When the reaction O-H* + InMe3 → O-InMe2* + CH4 (InMe3 = trimethylindium) at a full inhibitor layer of aniline (bound by aniline + OH* → C6H6N* + H2O; 4.2 per nm²) on a-HfO2 with an OH site density of 6.7 sites/nm² (1.19 nm² supercell, gas pressure 10 Pa) is calculated with transition-state theory on ωB97M-V//r2SCAN+rVV10 (remark: not checked against measurements; one patch of a glass that a learned potential made; with estimated vibrations), the Arrhenius activation energy of the reaction from the adsorbed state at 250 °C is 1.45 eV, the log10 of the forward rate constant from the adsorbed state (s⁻¹) at 250 °C is -4.8, the lg(k_rev/s⁻¹), T = 250 °C is -8.7 and the lg of the reactive collision probability at the surface at 250 °C is -15.3. We ran transition-state theory on rev-vdW-DF2//r2SCAN+rVV10 on the reaction C2H3O2* + H2 → AcOH + H* at a full inhibitor layer of acetic acid (bound by AcOH → C2H3O2* + ½ H2; 5.2 per nm²) on distorted cubic TaN(100), bare (1.54 nm² supercell, gas pressure 10 Pa) (remark: r2SCAN+rVV10 missed its lab check on layers' densities and losses; a structure isn't fully relaxed; the ideal slab's distortion is peculiar to this cell; the top comes before the co-reactant splits) and found that its Arrhenius activation energy of the reaction from the adsorbed state at 250 °C is 1.20 eV, its log10 of the forward rate constant from the adsorbed state (s⁻¹) at 250 °C is 0.8, its lg(k_rev/s⁻¹), T = 250 °C is 12.0 and its lg of the reactive collision probability at the surface at 250 °C is -23.1. When the reaction [C4H9S]* + HfCl4 → Cl* + [C4H9S]HfCl3 at a full inhibitor layer of butanethiol (bound by BuSH → C4H9S* + ½ H2; 5.7 per nm²) on pristine Ir(111) (1.59 nm² supercell, gas pressure 10 Pa) is calculated with transition-state theory on optB88-vdW//r2SCAN+rVV10 (remark: not checked against measurements; from a constrained structure, not a true saddle; the top may be a constrained point on the way into the layer; with estimated vibrations), the Arrhenius activation energy of the reaction from the adsorbed state at 250 °C is 2.98 eV, the log10 of the forward rate constant from the adsorbed state (s⁻¹) at 250 °C is -16.1, the lg(k_rev/s⁻¹), T = 250 °C is -3.9 and the lg of the reactive collision probability at the surface at 250 °C is -29.9. We ran transition-state theory on HSE06-D3(BJ)//r2SCAN+rVV10 on the reaction SiMe3(NMe2) → SiMe3* + NMe2* (SiMe3(NMe2) = (dimethylamino)trimethylsilane) on hydroxylated wurtzite ZnO(0001), with 5.6 bridging OH per nm² (1.08 nm² cell, gas at 10 Pa) (remark: r2SCAN+rVV10 missed its lab check on sticking probabilities; a lower path may exist; an unconfirmed saddle; includes a rearrangement of the surface; the polar slab has an unscreened field; the saddle may be that of another motion; with estimated vibrations) and found that its Arrhenius activation energy of the reaction from the adsorbed state at 250 °C is 0.60 eV, its log10 of the forward rate constant from the adsorbed state (s⁻¹) at 250 °C is 5.9 and its log10(r_fwd / s⁻¹) per site at 250 °C, reverse reaction neglected is -0.9. We ran transition-state theory on rev-vdW-DF2//r2SCAN+rVV10 on the reaction Ru(EtCp)2 → C14H17Ru* + H* (by C-H scission; Ru(EtCp)2 = bis(ethylcyclopentadienyl)ruthenium) at a full inhibitor layer of butanethiol (bound by BuSH → C4H9S* + ½ H2; 6.5 per nm²), less one molecule per cell, on bare NiAl(110) (0.92 nm² cell, gas at 10 Pa) (remark: not checked against measurements; a higher saddle may lie on the way; a lower path may exist; the reference layer relaxed to a lower form; with estimated vibrations) and found that its Arrhenius activation energy of the reaction from the adsorbed state at 250 °C is 3.88 eV, its log10 of the forward rate constant from the adsorbed state (s⁻¹) at 250 °C is -23.4, its lg(k_rev/s⁻¹), T = 250 °C is 3.9 and its lg of the reactive collision probability at the surface at 250 °C is -35.9. We ran transition-state theory on optB88-vdW//r2SCAN+rVV10 on the reaction RuCpEt(CO)2 → Ru(C5H5)Et(CO)* + CO* (RuCpEt(CO)2 = dicarbonyl(cyclopentadienyl)(ethyl)ruthenium) at a full inhibitor layer of acetylacetone (enol) (bound by Hacac → C5H7O2* + ½ H2; 3.4 per nm²) on bare TiN(100) surface (1.78 nm² supercell, gas pressure 10 Pa) (remark: not checked against measurements; from a constrained structure, not a true saddle; its electronic state is in doubt; with estimated vibrations) and found that its Arrhenius activation energy of the reaction from the adsorbed state at 250 °C is 4.09 eV and its log10 of the forward rate constant from the adsorbed state (s⁻¹) at 250 °C is -27.4. When the reaction Ru(PhEt)(Et-chd) → Ru(PhEt)* + Et-chd (Ru(PhEt)(Et-chd) = (1-ethyl-1,4-cyclohexadiene)(ethylbenzene)ruthenium) on a-MoO3 surface (4.1 OH nm⁻²) representing the native oxide of molybdenum (1.46 nm² supercell, gas pressure 10 Pa) is calculated with transition-state theory on HSE06-D3(BJ)//r2SCAN+rVV10 (remark: r2SCAN+rVV10 missed its lab check on sticking probabilities; a lower path may exist; an upper limit; from a constrained structure, not a true saddle; its electronic state is in doubt; one patch of a glass that a learned potential made; with estimated vibrations), the Arrhenius activation energy of the reaction from the adsorbed state at 250 °C is 1.03 eV, the log10 of the forward rate constant from the adsorbed state (s⁻¹) at 250 °C is 3.2 and the lg of the reactive collision probability at the surface at 250 °C is 0.0. We ran transition-state theory on optB88-vdW//r2SCAN+rVV10 on the reaction O-H* + Ru(tmm)(CO)3 → O-Ru(CO)3(tmm·H)* (Ru(tmm)(CO)3 = tricarbonyl(trimethylenemethane)ruthenium) at a full inhibitor layer of (dimethylamino)dimethyl(octyl)silane (bound by SiMe2(nOct)(NMe2) + H* → SiC10H23* + C2H7N; 2.8 per nm²), less one molecule per cell, on a-SiO2 with an OH site density of 4.1 sites/nm² (1.45 nm² supercell, gas pressure 10 Pa) (remark: not checked against measurements; one patch of a glass that a learned potential made; the reference layer relaxed to a lower form; the slab has a lower form; with estimated vibrations) and found that its Arrhenius activation energy of the reaction from the adsorbed state at 250 °C is 1.60 eV, its log10 of the forward rate constant from the adsorbed state (s⁻¹) at 250 °C is -3.4, its lg(k_rev/s⁻¹), T = 250 °C is 0.2 and its log10(r_fwd / s⁻¹) per site at 250 °C, reverse reaction neglected is -8.8. When the reaction [C2H4S2]H* + HfCl4 → [C2H4S2]HfCl3* + HCl at a full inhibitor layer of 1,2-ethanedithiol (bound by ethanedithiol → C2H5S2* + ½ H2; 6.1 per nm²), less one molecule per cell, on pristine Cu(111) (1.48 nm² supercell, gas pressure 10 Pa) is calculated with transition-state theory on rev-vdW-DF2//r2SCAN+rVV10 (remark: not checked against measurements; from a constrained structure, not a true saddle; the products lie above the transition state; the reference layer relaxed to a lower form; with estimated vibrations), the Arrhenius activation energy of the reaction from the adsorbed state at 250 °C is 0.90 eV, the log10 of the forward rate constant from the adsorbed state (s⁻¹) at 250 °C is 4.4 and the lg of the reactive collision probability at the surface at 250 °C is -4.7. When the reaction C3H8N* + H2 → NMe3 + H* at a full inhibitor layer of trimethylamine (bound by NMe3 → C3H8N* + ½ H2; 3.3 per nm²) on pristine Mo(110) (1.54 nm² supercell, gas pressure 10 Pa) is calculated with transition-state theory on rev-vdW-DF2//r2SCAN+rVV10 (remark: r2SCAN+rVV10 missed its lab check on layers' densities and losses; the saddle may be that of another motion), the Arrhenius activation energy of the reaction from the adsorbed state at 250 °C is 0.25 eV, the log10 of the forward rate constant from the adsorbed state (s⁻¹) at 250 °C is 9.2, the lg(k_rev/s⁻¹), T = 250 °C is 7.1 and the lg of the reactive collision probability at the surface at 250 °C is -3.6. We ran transition-state theory on r2SCAN+rVV10 on the reaction Hf(NMe2)4 → C8H23HfN4* + H* (by C-H scission; Hf(NMe2)4 = tetrakis(dimethylamido)hafnium) at a full inhibitor layer of butanethiol (bound by BuSH → C4H9S* + H*; 3.6 per nm²) on pristine Si–Co–Si trilayer-terminated CoSi2(111) (1.10 nm² supercell, gas pressure 10 Pa) (remark: not checked against measurements; from a constrained structure, not a true saddle; with estimated vibrations) and found that its Arrhenius activation energy of the reaction from the adsorbed state at 250 °C is 2.06 eV, its log10 of the prefactor of the reaction from the adsorbed state in s⁻¹ at 250 °C is 6.5, its log10 of the forward rate constant from the adsorbed state (s⁻¹) at 250 °C is -13.3 and its lg of the reactive collision probability at the surface at 250 °C is -25.3. When the reaction MoOCl4 → MoOCl4 (which only trades Cl with the surface, and is left with no bond to it) on Cl-passivated Si(100)-2×1 with each dimer atom bonded to one Cl (1.18 nm² supercell, gas pressure 10 Pa) is calculated with transition-state theory on r2SCAN+rVV10 (remark: this method missed its lab check on sticking probabilities; the saddle covers only part of the step), the Arrhenius activation energy of the reaction from the adsorbed state at 250 °C is 1.01 eV, the log10 of the prefactor of the reaction from the adsorbed state in s⁻¹ at 250 °C is 11.7, the log10 of the forward rate constant from the adsorbed state (s⁻¹) at 250 °C is 2.0 and the log10(r_fwd / s⁻¹) per site at 250 °C, reverse reaction neglected is -7.1. When the reaction Ru(PhEt)(Et-chd) → Ru(PhEt)* + Et-chd (Ru(PhEt)(Et-chd) = (1-ethyl-1,4-cyclohexadiene)(ethylbenzene)ruthenium) on a-InGaZnO4 with an OH site density of 6.9 sites/nm² (1.16 nm² supercell, gas pressure 10 Pa) is calculated with transition-state theory on r2SCAN+rVV10 (remark: this method missed its lab check on sticking probabilities; a lower path may exist; crowded by its periodic images; one patch of a glass that a learned potential made; the saddle may be that of another motion; the slab has a lower form; with estimated vibrations), the Arrhenius activation energy of the reaction from the adsorbed state at 250 °C is 1.61 eV, the log10 of the prefactor of the reaction from the adsorbed state in s⁻¹ at 250 °C is 13.4 and the log10 of the forward rate constant from the adsorbed state (s⁻¹) at 250 °C is -2.1. We ran transition-state theory on optB88-vdW//r2SCAN+rVV10 on the reaction SiH(NMe2)3 → Si(NMe2)3* + H* (SiH(NMe2)3 = tris(dimethylamino)silane) at a full inhibitor layer of butanethiol (bound by BuSH → C4H9S* + ½ H2; 6.1 per nm²), less one molecule per cell, on bare W(110) (1.48 nm² cell, gas at 10 Pa) (remark: not checked against measurements; from a constrained structure, not a true saddle; the inhibitors move aside, over an unknown barrier; the reference layer relaxed to a lower form; with estimated vibrations) and found that its Arrhenius activation energy of the reaction from the adsorbed state at 250 °C is 4.33 eV, its log10 of the forward rate constant from the adsorbed state (s⁻¹) at 250 °C is -31.4 and its lg of the reactive collision probability at the surface at 250 °C is -43.5. When the reaction HfCl4 → HfCl3* + Cl* at a full inhibitor layer of (dimethylamino)dimethyl(3,3,3-trifluoropropyl)silane (bound by SiMe2(C2H4CF3)(NMe2) → SiC7H15NF3* + ½ H2; 1.9 per nm²), less one molecule per cell, on pristine Ru(0001) (1.57 nm² supercell, gas pressure 10 Pa) is calculated with transition-state theory on optB88-vdW//r2SCAN+rVV10 (remark: not checked against measurements; an unconfirmed saddle; the inhibitors move aside, over an unknown barrier; with estimated vibrations), the Arrhenius activation energy of the reaction from the adsorbed state at 250 °C is 0.42 eV, the log10 of the forward rate constant from the adsorbed state (s⁻¹) at 250 °C is 9.0, the lg(k_rev/s⁻¹), T = 250 °C is 9.6 and the log10(r_fwd / s⁻¹) per site at 250 °C, reverse reaction neglected is 4.1. When the reaction Ru(PhEt)(Et-chd) → Ru(PhEt)* + Et-chd (Ru(PhEt)(Et-chd) = (1-ethyl-1,4-cyclohexadiene)(ethylbenzene)ruthenium) on F-terminated amorphous Al2O3 (7.2 F nm⁻²) (1.11 nm² supercell, gas pressure 10 Pa) is calculated with transition-state theory on r2SCAN+rVV10 (remark: this method missed its lab check on sticking probabilities; a higher saddle may lie on the way; a lower path may exist; crowded by its periodic images; one patch of a glass that a learned potential made; the saddle may be that of another motion; the slab has a lower form), the Arrhenius activation energy of the reaction from the adsorbed state at 250 °C is 2.34 eV, the log10 of the prefactor of the reaction from the adsorbed state in s⁻¹ at 250 °C is 15.6, the log10 of the forward rate constant from the adsorbed state (s⁻¹) at 250 °C is -6.9, the lg(k_rev/s⁻¹), T = 250 °C is 9.6 and the lg of the reactive collision probability at the surface at 250 °C is -13.0.